Calculated properties

Cd5ZnS3Se3 (P3m1), S-site Sb (next to 4 Cd), 1 in 9 | GGA-PBE (remark: doubtful: it includes the strain energy of another functional's geometry) | substitution energy: 2.4 eV
Al3InGa2P3As3 (Cm), P-site Sn (site 1 of 2), 1 in 9 | GGA-PBEsol | substitution energy: 2.1 eV
In3P2Sb (P3m1), P-site As (site 1 of 2), 1 in 8 | LDA (remark: doubtful) | substitution energy: 0.0 eV
zinc-blende Si0.5Ge0.5 (F-43m), Si-site Al, 1 in 16 | WC | substitution energy: 0.3 eV
alpha-gallium sesquioxide, Ga-site Mg, 1 in 16 | PBEsol+D3(BJ) (remark: doubtful: it includes the strain energy of another functional's geometry) | substitution energy: 0.5 eV
B6P5As (Cm), P-site Si (site 4 of 5), 1 in 15 | PBEsol+D3(BJ) (remark: doubtful: it includes the strain energy of another functional's geometry) | substitution energy: 1.6 eV
GeSi2C2Sn (P3m1), Si-site P (next to 4 C), 1 in 8 | GGA-PBEsol | substitution energy: 1.5 eV
NaLiNb2O6 (R3), Pb substituting for Li, 1 in 4 | GGA-PBEsol (remark: doubtful: it includes the strain energy of another functional's geometry) | substitution energy: 3.0 eV
rhombohedral gallium(III) fluoride, Ga-site Cd, 1 in 8 | GGA-PBE | substitution energy: 4.7 eV
GaAl5N6 (Cm), Al-site Sn (site 2 of 5), 1 in 10 | GGA-PBE | substitution energy: 5.4 eV
ordered MoSe0.25Te1.75 (P3m1), Te-site I (site 3 of 7), 1 in 21 | r2SCAN+rVV10 | substitution energy: 0.8 eV
In5BN6 (P31m), In-site Cd (site 2 of 2), 1 in 15 | GGA-PBEsol (remark: doubtful: it includes the strain energy of another functional's geometry) | substitution energy: 1.8 eV
Cd3S2Se (P-3m1), S-site N, 1 in 8 | MACE-MPA-0 (machine-learned potential) | substitution energy: 3.2 eV
In3P2As (I-4m2), As-site Sb, 1 in 5 | SevenNet-0 (machine-learned potential) | substitution energy: 0.5 eV
ordered Ga0.25Al0.75N (Pm), Al-site Si (site 1 of 3), 1 in 12 | MACE-MPA-0 (machine-learned potential) | substitution energy: 0.8 eV
WMoS3Se (R3m), Se-site Br, under -1.5% of biaxial strain in the (0001) plane (on the ordered crystal's own axes), 1 in 4 | SevenNet-l3i5 (machine-learned potential) (remark: doubtful: it includes the strain energy of another functional's geometry) | substitution energy: 0.6 eV